First-principles data

Compound  Space group  Case  Method  Remark  Result
non-crystalline In–Ga–Zn oxide with [In]:[Ga]:[Zn] = 3:2:1  -  Zn atom (neighbours O at 1.94, 1.96 and 2.04 Å; nearest metal Ga at 2.55 Å; 1.87 Å from the defect) at an O vacancy holding one H (charge 0; as H on metal; the missing O was bonded to 1 In, 1 Ga and 2 Zn; nearest metals Zn at 1.9 Å, Ga at 1.9 Å, Zn at 2.4 Å, In at 2.4 Å and Ga at 2.6 Å)  HSE06 on r²SCAN geometries  a learned potential made the glass; this form is never the stable one in HSE06  s-orbital spin population in the atom's PAW sphere 0.046 electrons; spin-up minus spin-down p occupancy of the atom's PAW sphere 0.057 electrons; net spin of d character in the atom's projector augmented-wave sphere 0.022 electrons
monoclinic ZrO2  -  cobalt substitutional on zirconium  DD-RSH-CAM  a further charge may be stable; this method missed its lab check  highest stable charge state 2 e
polar orthorhombic (Pca21) HfO2 with N on 3.12% of the anion sites and compensating vacancies on 1.56% of the O sites  -  (001) film at -2% biaxial strain, Hf32O61N2 cell, uniform polarization reversal with oxygen crossing the cation planes, through Pbcm  DFT (r2SCAN)  not checked against measurements  ferroelectric switching energy barrier 166.8 meV per formula unit; end-point energy difference of the switching path (final minus initial) at fixed dopant arrangement 22.9 meV per formula unit; Ps = ΔP/2 along the c axis 67.3 μC cm⁻²
reduction of neutral [CuF3(H2O)3] to its monoanion [CuF3(H2O)3]⁻ in water  -  -  r²SCAN-D4/SMD//B3LYP-D4 with 12 explicit outer waters  the method's mean absolute error on like measurements is 0.30 V  E° vs SHE 1.94 V
first intermediate in the aqueous cleavage of the Si-O bond of SiF3-OSiH3 (a cluster model of SiO2) by acetic acid  -  3 further explicit waters, etchant at 1 mol/L, associative path; at this point: adduct  ωB97M-V/SMD//B3LYP-D4  -  Wiberg bond index (WBI) for the Si-O bond to the departing group 0.71; q_IAO(central Si) 2.03 e; net atomic charge of the leaving O from IAO population analysis -1.03 e
Zn on Hf's site near the interface of amorphous HfO2 on amorphous InGaZn4O7  -  1.1 Å into the amorphous HfO2 from interface 2, at a site bonded to 6 O  TASK  one site in one model; shallow levels aren't counted  lowest-formation-energy charge state with the Fermi level at the valence band edge of amorphous InGaZn4O7 0.00 e; charge state of lowest formation energy at the conduction band minimum of amorphous InGaZn4O7 -2 e
MoCl4(ads) → MoCl3(ads) + Cl(ads) on Mo(110) at a NH precoverage of 7.1 nm⁻²  -  1.12 nm² cell  RPBE//rev-vdW-DF2  the layer rearranges into a higher form than its reference, and a lower one may exist; it may split as it lands; the layer has a lower arrangement that the search missed; the search may have missed a lower arrangement of the layer  activation energy from the adsorbed reactant 0.29 eV
VN  #187  silicon diffusion via vacancies, on V's site, paired with a vacancy of V, rich limits set by the pure elements or spontaneous vacancies, ignoring other compounds  PBEsol on r²SCAN geometries  the same calculation in r2SCAN missed its lab check; a structure wasn't relaxed in its final electronic state; diffusion in real samples may be far faster  activation energy for diffusion including vacancy formation in the vanadium-rich limit 7.02 eV; activation energy for diffusion including vacancy formation in the nitrogen-rich limit 4.26 eV